## gas-phase Ru(cod)(CO)₂ + SiH₄ oxidative addition yielding RuH(SiH₃)(cod)(CO)₂, cod: 1,5-cyclooctadiene
ωB97X-D3(BJ) results
ΔZPE of reaction: 13.8 kJ mol⁻¹